Task: estimate the PBEsol result for a neutral W vacancy in WMo3N4 [P-3m1] (32-atom cell) (remark: doubtful: the average over energy may be far from the value at the Fermi level itself, and can even change the other way).
Answer: N(E) within ~0.4 eV of EF 0.393 states/eV per atom

Task: estimate the r2SCAN+rVV10 result for tetragonal ZrAl [P4/mmm].
Answer: N(E) within ~0.4 eV of EF 0.651 states/eV per atom, free-carrier plasma energy averaged over all directions 5.506 eV, in-plane Drude plasma frequency 5.816 eV, Drude ħω_p (c-axis component) 4.829 eV, ⟨ρλ⟩ (orientational average) 9.637 10⁻¹⁶ Ω m² and resistivity–mean free path product in the basal plane 8.561 10⁻¹⁶ Ω m²

Task: estimate the PBE result for monoclinic ordered Sn0.2Ge0.8 [C2/m].
Answer: N(E) within ~0.4 eV of EF 0.060 states/eV per atom

Task: estimate the PBEsol result for a substitutional W dopant in hcp Li (site fraction 1/48).
Answer: N(E) within ~0.4 eV of EF 0.514 states/eV per atom

Q: What does BLYP give for hexagonal Ta5VN6 [P-6]?
A: The N(E) within ~0.4 eV of EF is 0.204 states/eV per atom.

Task: estimate the r2SCAN+rVV10 result for Cl on the Te site (site 3 of 4) in orthorhombic WTe2 (site fraction 1/16).
Answer: N(E) within ~0.4 eV of EF 0.257 states/eV per atom

Q: What does PBE+D3(BJ) give for trigonal HfZrS2Te2 [P3m1]?
A: The N(E) within ~0.4 eV of EF is 0.214 states/eV per atom.

Task: estimate the r²SCAN result for K on the Ba site in tetragonal Ba2TaSnO6 [P4/mmm] (x_K = 12.5%) (remark: doubtful).
Answer: N(E) within ~0.4 eV of EF 0.121 states/eV per atom

Q: What does PBEsol give for tetragonal SrAl4 [I4/mmm]?
A: The N(E) within ~0.4 eV of EF is 0.294 states/eV per atom.

Task: estimate the r²SCAN result for orthorhombic HfIr3Co2RhAs4 [Amm2].
Answer: N(E) within ~0.4 eV of EF 0.571 states/eV per atom

Task: estimate the r²SCAN result for Mn on the Ni site in tetragonal NiZnAl4 [I422] (site fraction 1/4).
Answer: N(E) within ~0.4 eV of EF 0.378 states/eV per atom, degree of spin polarisation around EF -6.10 %, net spin magnetization integrated over the cell 2.387 μ_B and maximum site-projected spin moment 2.525 μ_B

Task: estimate the PBEsol result for a neutral missing Nb atom (site 1 of 3) in trigonal NbSiC2 [P3m1] (48-atom supercell).
Answer: N(E) within ~0.4 eV of EF 0.359 states/eV per atom

Q: What does PBEsol give for a neutral Y vacancy in YSe [I4/mmm] (under -2% of biaxial strain in the (001) plane, 32-atom cell)?
A: The N(E) within ~0.4 eV of EF is 0.422 states/eV per atom.

Task: estimate the PBEsol result for a neutral Zr-on-Fe antisite defect (9-fold site) in trigonal Zr3Fe4Sb2 [P31m] (27-atom supercell).
Answer: N(E) within ~0.4 eV of EF 0.895 states/eV per atom, degree of spin polarisation around EF -5.56 %, net spin magnetization integrated over the cell 1.092 μ_B and maximum site-projected spin moment 0.773 μ_B

Task: estimate the PBEsol result for Ge on the Ga site in tetragonal Zr2Ga [I4/mcm] (x_Ge = 12.5%).
Answer: N(E) within ~0.4 eV of EF 0.917 states/eV per atom

Task: estimate the PBE result for Bi on the Si site in tetragonal HfNi2Si2 [I4/mmm] (site fraction 1/10).
Answer: N(E) within ~0.4 eV of EF 0.489 states/eV per atom

Q: What does PBE give for a neutral Ca vacancy in CaHfAs2 [R-3m] (under -0.5% of biaxial strain in the (0001) plane ({111} on the underlying cubic axes), 28-atom cell)?
A: The N(E) within ~0.4 eV of EF is 0.234 states/eV per atom.

Task: estimate the r²SCAN result for tetragonal ordered Ti0.5Zr0.5N [P4/mmm].
Answer: N(E) within ~0.4 eV of EF 0.422 states/eV per atom

Task: estimate the PBEsol result for a neutral missing O atom (site 2 of 4) in orthorhombic WRu3O8 [Pmmm] (24-atom supercell) (remark: doubtful: the cells may differ in a second way, such as a distortion that only some of them made, so their differences needn't come from the stated change).
Answer: N(E) within ~0.4 eV of EF 0.729 states/eV per atom

Q: What does PBE give for hexagonal SnReS4 [P-6m2] (remark: doubtful: the average over energy may be far from the value at the Fermi level itself, and can even change the other way)?
A: The N(E) within ~0.4 eV of EF is 0.341 states/eV per atom.

Q: What does GFN1-xTB (tight binding) give for Al on the Si site (site 5 of 5) in orthorhombic Si7C [Amm2] (site fraction 1/28)?
A: The N(E) within ~0.4 eV of EF is 0.216 states/eV per atom.

Q: What does PBE give for Bi on the Zr site in rhombohedral HfZrCN [R3m] (x_Bi = 25%)?
A: The N(E) within ~0.4 eV of EF is 0.209 states/eV per atom.

Task: estimate the PBEsol result for a neutral Al-on-Ru antisite defect in B2 RuAl [Pm-3m] (32-atom supercell).
Answer: N(E) within ~0.4 eV of EF 0.642 states/eV per atom

Task: estimate the r²SCAN result for D023 ZrAl3.
Answer: N(E) within ~0.4 eV of EF 0.255 states/eV per atom